PET-MAD-S 1.6 (machine-learned potential) predicts that a nanosheet of Ga₂SeTe₂ (remark: without LO-TO splitting) has a highest zone-center phonon of 228 cm-1.
r2SCAN meta-GGA predicts that TaNb2CN2 (Imm2) (+3% biaxial strain in the (001) plane) has a lattice constant a of 3.212 Å, a lattice constant b of 4.519 Å, a lattice constant c of 9.371 Å, a density of 9.931 g/cm³, a mean distance to the nearest neighbour of 2.204 Å and a shortest distance from C to its first shell of neighbours of 2.144 Å.
rev-vdW-DF2 gives tetragonal As₂Mo (I4/mmm) a formation energy of 0.07 eV/atom.
GLLB-SC gives monoclinic B₆N₅P (Cm) (+2.4% isotropic strain within the (001) plane) a hole mass (harmonic mean over directions) of 0.387 m_e.
PET-OMat-S (machine-learned potential) predicts that Ni2GeSi (P21) has a volume of 12.3 Å³/atom.
PBE+rVV10L predicts that rhombohedral Bi₅Sb₃ (R3m) (at a pressure of 1.5 GPa) has a volume of 32.9 Å³/atom.
DFT-LDA predicts that LiPbAlBi2 (Pmmm) (+3.6% biaxial strain in the (001) plane, other dimensions held) (remark: doubtful: the k-mesh, or the interpolation on it, may be too coarse) has a density of states within about 0.2 eV of the Fermi level of 0.570 states/eV per atom.
r²SCAN+SOC predicts that orthorhombic ordered W₀.₅Mo₀.₅ (Cmmm) has a density of states within about 0.2 eV of the Fermi level of 0.459 states/eV per atom.